Crystal & Symmetry & Case & Functional & Remark & Result \\
\hline
Al3AsSb2 & P3m1, No. 156 & neutral Al self-interstitial (Al(i)), 36-atom simulation cell, with respect to the elemental phases & GGA-PBEsol & doubtful & formation energy 1.9 eV \\
Ga5PAs2Sb2 & R3m, No. 160 & - & SevenNet-0 (machine-learned potential) & - & shear modulus (Hill average) 18.54 GPa; Young's modulus (Hill average) 49.31 GPa; elastic constant C11 78.12 GPa; elastic constant C12 35.78 GPa; elastic constant C13 31.29 GPa; elastic constant C33 82.06 GPa \\